{"formula": "aqueous-phase oxidation of GeH3-H at the Ge-H bond by the ClO⁻ anion", "case": "3 further explicit waters, etchant at 1 mol/L, one-step oxidation", "xc": "ωB97M-V/SMD//B3LYP-D4", "remark": "this method missed its lab check; the change with temperature is unreliable; B3LYP-D4 and ωB97M-V disagree, so the saddle may be misplaced; only the oxidant's O transfer was searched, and its Cl transfer may be much faster; ωB97M-V's barriers for Ge and SiGe are far above those from measured etch rates", "Gibbs energy barrier at 80 °C (largest rise from the reactants or any minimum reached first) [kJ/mol]": 143.1, "log10 of the Eyring rate per bond in s⁻¹ (80 °C, 1 mol/L of etchant)": -8.3}